Simulation summary

formula & symmetry & case & theory & remark & result \\
\hline
Co3PtNi3 & P6_3/m, hexagonal & - & DFT (PBEsol) & - & mean atomic volume 11 Å³/atom \\
Hf4TaC5 & R-3m & - & DFT (r2SCAN) & - & average DOS within approximately ±0.4 eV of the Fermi level 0.177 states/eV per atom \\
β-GaS & P6_3/mmc, hexagonal & Fe atom occupying a Ga lattice site (Fe_Ga), 1 of 16 replaced & rVV10 & doubtful & substitutional energy 1.8 eV \\
Ag4Al3 & Cm, monoclinic & (010) facet, 4.4 Å thick layer & hybrid DFT (HSE06) & - & computed band gap Eg 0.0 eV \\
Sn6SiO8 & I-4m2, tetragonal & Sc atom occupying a Sn lattice site (Sc_Sn), 1 of 12 replaced & DFT (r2SCAN) & - & unit-cell parameter a 7.255 Å; lattice constant c 10.29 Å; average of the 2 shortest interatomic distances from the doping site 1.944 Å; per-atom volume change ΔV/V0 -2.563 % \\
Y3Sc5N8 & Cm, monoclinic & neutral N-site vacancy (V_N) (site 5 of 8), 32-atom supercell, elemental reference states & BEEF-vdW & doubtful: it includes the strain energy of another functional's geometry & defect formation energy 3.4 eV \\
Ag3PTe2S2 & Pc & - & DFT (LDA) & doubtful: it includes the strain energy of another functional's geometry & mixing enthalpy with respect to Pmn21 Ag3PS4 and Pmn21 Ag3PTe4 27.81 meV/atom \\
VOBr2 & Immm, orthorhombic & free-standing 2D crystal, number of layers: 2 & r²SCAN+rVV10 & - & valence band maximum below the vacuum level 6.6 eV \\
FePd3Cu & Cmcm, orthorhombic & (001) facet, 7.7 Å thick layer & r²SCAN+rVV10 & - & work function Φ 4.8 eV \\
Cu2SnS3 & Cmc21 & (100) surface, 11.4 Å film & DFT (PBEsol) & - & conduction band minimum below the vacuum level 4.6 eV \\
Si3CO8 & C2, monoclinic & - & DFT (PBEsol) & - & CBM effective mass 0.60 m_e \\
MgAuCu2 & I4/mmm, tetragonal & (100) facet, 5.8 Å thick layer & DFT (PBEsol) & - & surface energy per unit area 1.4 J m⁻² \\
Sc2IrCo & Fm-3m, cubic & neutral Co-site vacancy (V_Co), 32-atom host supercell & r²SCAN+rVV10 & - & average DOS within approximately ±0.4 eV of the Fermi level 0.428 states/eV per atom; spin polarisation of the electronic states near the Fermi level -8.44 %; total spin moment ms of the cell 2.583 μB; largest single-site spin moment (m_max) 1.293 μB \\
TiMo4 & R-3m, rhombohedral & Ag atom occupying a Ti lattice site (Ag_Ti), 1 of 7 replaced & DFT (PBEsol) & - & average DOS within approximately ±0.4 eV of the Fermi level 0.649 states/eV per atom \\
ordered Zr0.5Ti0.5CuSi2 & P4mm, tetragonal & neutral Si-on-Cu antisite (Si_Cu), 32-atom host supercell & MS-B86bl & - & average DOS within approximately ±0.4 eV of the Fermi level 0.253 states/eV per atom \\
Ba2Zn3In4Sn & P-4m2, tetragonal & neutral Zn-on-In antisite (Zn_In) (site 2 of 3), 30-atom supercell, elemental reference states & DFT (r2SCAN) & - & defect formation energy 0.6 eV \\